First-principles data

Compound, Space group, Theory, Formation energy from the elements [eV per atom]
calcium tin selenide (Ca3Sn2Se5), #139, r²SCAN+rVV10, -1.57